Simulation summary

| Crystal | System | Theory | Remark | Bader charge of F (ground state) [e] | Bader charge of F (with the core hole, counting its charge) [e] | Adsorbate's gain of Bader electrons with the core hole (which overstates the charge transfer) |
|---|---|---|---|---|---|---|
| bare monoclinic HfO2(001) | F atom (bonded to 2 Hf of the surface; F-surface Hf 2.11 to 2.12 Å) of reacted hexafluorobutadiene (split into C4F4 (on Hf and O) and 2 × F (on Hf)), coverage 0.95 per nm² | r2SCAN on r2SCAN+rVV10 geometries | the surface is metastable, as it has a lower form; other products may be lower | -0.76 | -0.02 | 0.18 |